Calculated properties

Hf5MoRu4 (No. 123) | r²SCAN+D3(BJ)-ATM (remark: doubtful: it includes the strain energy of another functional's geometry) | formation energy: -0.7 eV per atom
V2Sn2S3Se5 (No. 8), 2D form, 2 layers | HSE12s | max. atomic spin moment ms: 1.645 μ_B
half-Heusler TiNiGe (F-43m), (110) surface, 9.9 Å film | DFT-PBEsol | electron work function: 4.2 eV
Zr5TiN6 (No. 164), Sn(Ti) center, 1 in 4 | DFT-r2SCAN | a-axis length: 3.224 Å | cell parameter along the c axis: 15.71 Å | mean distance between the dopant and its 6 nearest neighbours: 2.218 Å | change in cell volume per atom: 1.256 %
Sn4PtS9Se (No. 8), 2D form, 1 layer | HSE06+D3(BJ) | theoretical direct band gap: 2.465 eV
BaCaMn2O5 (No. 123), Bi(Ca) center, 1 in 4 | r²SCAN+rVV10 (remark: not the ground state) | electronic density of states near the Fermi level (within about 0.4 eV): 0.173 states/eV per atom | spin polarization around the Fermi energy: 99.74 % | M_tot per cell: 33 μ_B | max. atomic spin moment ms: 3.527 μ_B
Ga6Al2N3As5 (No. 1), O(N) center (site 2 of 3), 1 in 6 | DFT-HSE06 (remark: doubtful) | M_tot per cell: 0.000 μ_B | max. atomic spin moment ms: 0.000 μ_B
BaSrCdPBi (No. 36) | PET-OMat-S (machine-learned potential) (remark: without LO-TO splitting) | maximum zone-center phonon frequency (no LO-TO splitting): 230 cm-1
Ti2C (No. 164), (11-20)-oriented surface, 9.1 Å film | DFT-PBEsol | surface energy σ: 2.9 J/m^2
IrGaAl4 (No. 141), (010)-oriented surface, 6.3 Å film | DFT-r2SCAN | surface energy σ: 1.4 J/m^2
MoCS (No. 36), (010)-oriented surface, 10.1 Å film | DFT-PBEsol | electronic density of states near the Fermi level (within about 0.2 eV): 0.319 states/eV per atom
AgCuAl2Se4 (I-42m) | PET-OMat-S (machine-learned potential) | average volume per atom: 24 Å3/atom
Al5P2As3 (C2) | r²SCAN+D4 | formation energy: -0.7 eV per atom
Ti5In4Al (P4/mmm), (101) surface, 8.7 Å film | DFT-PBEsol | surface energy σ: 1.7 J/m^2
Mg2PdAl (No. 194), (0001)-oriented surface, 4.3 Å film | EAM (force field) | surface energy σ: 0.6 J/m^2
CrPd8 (No. 139) | PET-OMat-S (machine-learned potential) (remark: not the ground state) | bulk modulus: 155 GPa
In2Se5 (No. 1), Bi(Se) center (site 4 of 5), 1 in 20 | DFT-r2SCAN (remark: doubtful: it includes the strain energy of another functional's geometry) | energy of substitution: 0.9 eV
In2BiSbTe4 (P2/m), neutral Sb vacancy, 32-atom cell, from the pure elements | DFT-PBEsol (remark: doubtful) | E_form: 0.2 eV
In6N4PAs (No. 156), C(N) center (site 3 of 4), 1 in 12 | mBEEF (remark: doubtful) | M_tot per cell: 0.125 μ_B | max. atomic spin moment ms: 0.046 μ_B
Mg6SeS2Te3 (No. 157) | PET-MAD-S 1.6 (machine-learned potential) | average volume per atom: 28 Å3/atom
Ta6Al7 (No. 166) | DFT-r2SCAN | formation energy: -0.3 eV per atom
4H-ZnS (P63mc), Ni substituting for Zn (site 2 of 2), 1 in 16 | DFT-r2SCAN | a-axis length: 3.804 Å | cell parameter along the c axis: 12.42 Å | mean distance between the dopant and its 4 nearest neighbours: 2.278 Å | change in cell volume per atom: -0.674 %
Mg2RhAu (Fm-3m), (110) surface, 8.9 Å film | r²SCAN+SOC | electronic density of states near the Fermi level (within about 0.2 eV): 0.428 states/eV per atom
NiSi (No. 123), (110)-oriented surface, 9.2 Å film | DFT-r2SCAN | electron work function: 4.8 eV [experiment: NiSi (Pnma): work function = 4.82 eV]